First-principles data

[PBEsol] TiSi in Cmmm, #65, biaxial ε∥ = -1.6%, (010) plane: frequency of the lowest Γ-point optical mode (negative values denote imaginary frequencies) = 134.9 cm⁻¹
[MACE-MPA-0 (machine-learned potential)] ZnFe2LiAs2 in P4mm, #99, +2% uniaxial strain parallel to [001]: frequency of the lowest Γ-point optical mode (negative values denote imaginary frequencies) = 99.31 cm⁻¹
[PBEsol] Ba3GeS4 in Pm-3m, #221: frequency of the lowest Γ-point optical mode (negative values denote imaginary frequencies) = -214.1 cm⁻¹
[GFN1-xTB (tight binding)] ordered InP0.5As0.5 in P-4m2, #115, biaxial ε∥ = +1.2%, (001) plane: frequency of the lowest Γ-point optical mode (negative values denote imaginary frequencies) = 36.16 cm⁻¹
[r²SCAN] HgNa4As2 in R-3m, #166: frequency of the lowest Γ-point optical mode (negative values denote imaginary frequencies) = 31.90 cm⁻¹
[PBEsol] MoSe2, sheet, +0.5% biaxial strain in its plane: frequency of the lowest Γ-point optical mode (negative values denote imaginary frequencies) = 167.0 cm⁻¹
[MACE-MPA-0 (machine-learned potential)] NiVSi in F-43m, #216: frequency of the lowest Γ-point optical mode (negative values denote imaginary frequencies) = 195.2 cm⁻¹
[PET-OMat-S (machine-learned potential)] trirutile Ta2ZnO6: frequency of the lowest Γ-point optical mode (negative values denote imaginary frequencies) = 29.64 cm⁻¹
[PBEsol] CuPt-ordered InGaSb2 in R3m, at 4 GPa: frequency of the lowest Γ-point optical mode (negative values denote imaginary frequencies) = 24.94 cm⁻¹
[MACE-MPA-0 (machine-learned potential)] W2NbSi6 in C222, #21: frequency of the lowest Γ-point optical mode (negative values denote imaginary frequencies) = 128.6 cm⁻¹
[MACE-MPA-0 (machine-learned potential)] Na12Hg2CuAgO8 in Amm2: frequency of the lowest Γ-point optical mode (negative values denote imaginary frequencies) = -32.61 cm⁻¹
[r²SCAN] NaZnAs in P4/nmm: frequency of the lowest Γ-point optical mode (negative values denote imaginary frequencies) = 76.17 cm⁻¹
[PBE] Mg3Zr in Pm-3m, #221, with the lattice vectors of ZrCd3: frequency of the lowest Γ-point optical mode (negative values denote imaginary frequencies) = 195.1 cm⁻¹
[PET-MAD-S 1.6 (machine-learned potential)] ZnGeN2 in R3m, #160: frequency of the lowest Γ-point optical mode (negative values denote imaginary frequencies) = 133.0 cm⁻¹
[PBEsol] high tridymite (SiO2), +1.6% uniaxial strain parallel to [0001]: frequency of the lowest Γ-point optical mode (negative values denote imaginary frequencies) = -88.79 cm⁻¹
[PBEsol] CoMn in P-6m2, #187, +1.5% uniaxial strain parallel to [0001]: frequency of the lowest Γ-point optical mode (negative values denote imaginary frequencies) = 215.7 cm⁻¹